Calculated properties

Calculations on KCuTe (P63/mmc) with HSE06, on r2SCAN+rVV10's cells yield a HSE06 bandgap pressure coefficient dE_g/dP of 119.2 meV per GPa.
With HSE06, on r2SCAN's cells, we obtain for Ba2CdAs2 (I4/mmm) a HSE06 bandgap pressure coefficient dE_g/dP of -132.9 meV per GPa.
Calculations on RbCdBrCl₂ (No. 127) with HSE06, on PBEsol's cells yield a HSE06 bandgap pressure coefficient dE_g/dP of 118.6 meV per GPa.
With HSE06, on r2SCAN's cells, we obtain for CsNa2Pb2Cl7 (I4/mmm) a HSE06 bandgap pressure coefficient dE_g/dP of -147.7 meV per GPa and a volume deformation potential a_V of the HSE06 bandgap of 3.26 eV.
With HSE06, on r2SCAN's cells, we obtain for barium beryllium arsenide (Ba₂BeAs₂) (No. 64) a HSE06 bandgap pressure coefficient dE_g/dP of -43.3 meV per GPa.